Q: What does r²SCAN+U shifted to the HSE06 gap give for manganese(II) metaphosphate (space group C2/c)?
A: The onset of direct absorption at 1 per μm is 6.23 eV, the theoretical onset above band gap is 0.69 eV, the onset of direct absorption at 10 per μm is 8.35 eV, the direct absorption at 589 nm is 0.00 per μm and the efficiency of an ideal solar cell 0.5 μm thick by direct absorption is 0.0 %.

Task: estimate the r²SCAN+U shifted to the HSE06 gap result for RaCrF6 (space group C2/m).
Answer: onset of direct absorption at 1 per μm 3.27 eV, theoretical onset above band gap 0.15 eV, onset of direct absorption at 10 per μm 5.01 eV, direct absorption at 589 nm 0.00 per μm and efficiency of an ideal solar cell 0.5 μm thick by direct absorption 1.4 %

Q: What does r²SCAN shifted to the HSE06 gap give for CsLa(NH2)4 (space group Cc)?
A: The onset of direct absorption at 1 per μm is 4.20 eV, the theoretical onset above band gap is 0.23 eV, the onset of direct absorption at 10 per μm is 5.25 eV, the direct absorption at 589 nm is 0.00 per μm and the efficiency of an ideal solar cell 0.5 μm thick by direct absorption is 0.0 %.

Task: estimate the r²SCAN+rVV10 shifted to the HSE06 gap result for C8H10CdCl2N4 (space group Pc).
Answer: onset of direct absorption at 1 per μm 4.93 eV, theoretical onset above band gap 0.00 eV, onset of direct absorption at 10 per μm 4.98 eV, direct absorption at 589 nm 0.00 per μm and efficiency of an ideal solar cell 0.5 μm thick by direct absorption 0.0 %

Task: estimate the r²SCAN shifted to the HSE06 gap result for Ra4PbO5 (space group I4).
Answer: onset of direct absorption at 1 per μm 3.83 eV, theoretical onset above band gap 0.34 eV, onset of direct absorption at 10 per μm 4.21 eV, direct absorption at 589 nm 0.00 per μm and efficiency of an ideal solar cell 0.5 μm thick by direct absorption 0.2 %

Task: estimate the r²SCAN+rVV10 shifted to the HSE06 gap result for C6H4BrHgNO2 (space group C2/c).
Answer: onset of direct absorption at 1 per μm 4.29 eV, theoretical onset above band gap 0.23 eV, onset of direct absorption at 10 per μm 4.77 eV, direct absorption at 589 nm 0.00 per μm and efficiency of an ideal solar cell 0.5 μm thick by direct absorption 0.0 %

Q: What does r²SCAN+rVV10 shifted to the HSE06 gap give for C38H38O4 (space group P-1)?
A: The onset of direct absorption at 1 per μm is 4.02 eV, the theoretical onset above band gap is 0.17 eV, the onset of direct absorption at 10 per μm is 4.07 eV, the direct absorption at 589 nm is 0.00 per μm and the efficiency of an ideal solar cell 0.5 μm thick by direct absorption is 0.0 %.

Q: What does r²SCAN+U shifted to the HSE06 gap give for DyMn2O5 (space group Pbam) (remark: 4f levels left out)?
A: The onset of direct absorption at 1 per μm is 3.39 eV, the theoretical onset above band gap is 0.32 eV, the onset of direct absorption at 10 per μm is 3.70 eV, the direct absorption at 589 nm is 0.00 per μm and the efficiency of an ideal solar cell 0.5 μm thick by direct absorption is 2.1 %.